Calculations on alpha-Hf with revPBE yield a density of states within about 0.2 eV of the Fermi energy of 0.759 states/eV per atom and a mean Fermi velocity ⟨vF⟩ of 4.089 10⁵ m/s.
With PBEsol, we obtain for the (1 1 0) CsCl-type VMn surface (10.2 Å thick layer) (remark: doubtful) a density of states within about 0.2 eV of the Fermi energy of 0.937 states/eV per atom.
Calculations on an ultrathin sheet of NbSe₂ (P6₃/mmc, hexagonal) (1L) with rev-vdW-DF2 yield a density of states within about 0.2 eV of the Fermi energy of 0.704 states/eV per atom.
With optB86b-vdW, we obtain for CaCuP (P63/mmc) (remark: doubtful) a density of states within about 0.2 eV of the Fermi energy of 0.093 states/eV per atom.
With MS2, we obtain for the (0001) 4H-Ag surface (16.5 Å thick layer) a density of states within about 0.2 eV of the Fermi energy of 0.294 states/eV per atom.
With PBE, we obtain for the (1 0 0) LaRhSi₃ surface (I4mm, tetragonal) (8.5 Å thick layer) (remark: doubtful: the k-mesh, or the interpolation on it, may be too coarse) a density of states within about 0.2 eV of the Fermi energy of 0.453 states/eV per atom.
Calculations on HfTaNbC₃ (Imm2, orthorhombic) with PBEsol yield a density of states within about 0.2 eV of the Fermi energy of 0.293 states/eV per atom.
Calculations on Pb5Sb (R32) with LDA yield a density of states within about 0.2 eV of the Fermi energy of 0.487 states/eV per atom.
Calculations on NbMoSi₄ (Cmmm, orthorhombic) with PBE yield a density of states within about 0.2 eV of the Fermi energy of 0.290 states/eV per atom.
With r2SCAN+D3(BJ), we obtain for a sheet of MoReS3Se (Pm) (2 layers) a density of states within about 0.2 eV of the Fermi energy of 0.508 states/eV per atom.
With LDA, we obtain for a (100) film of FeCoNi (about 12 Å thick ({0001} on the underlying hexagonal axes), with Pt for the outermost Co) a density of states within about 0.2 eV of the Fermi energy of 1.335 states/eV per atom, a degree of spin polarisation around EF of 1.44 % and a maximum atom-resolved spin moment of 1.915 μB.
With PBE, we obtain for the (0 0 1) W₂Mo surface (Fmmm, orthorhombic) (6.7 Å thick layer) a density of states within about 0.2 eV of the Fermi energy of 0.949 states/eV per atom.
Calculations on the (100) surface of RuCuAl4 (P4/nmm) (6.2 Å film) with r2SCAN+SOC yield a density of states within about 0.2 eV of the Fermi energy of 0.501 states/eV per atom.
With LDA, we obtain for the (1 0 1) Re₂B surface (I4/mcm, tetragonal) (3.5 Å thick layer) a density of states within about 0.2 eV of the Fermi energy of 1.053 states/eV per atom.
Calculations on the (1 1 0) B2 VFe surface (4.0 Å thick layer) with PBEsol yield a density of states within about 0.2 eV of the Fermi energy of 0.927 states/eV per atom and a maximum atom-resolved spin moment of 0.238 μB.
Calculations on SnGe (Fmmm) with r2SCAN+SOC yield a density of states within about 0.2 eV of the Fermi energy of 0.351 states/eV per atom and a mean Fermi velocity ⟨vF⟩ of 9.348 10⁵ m/s.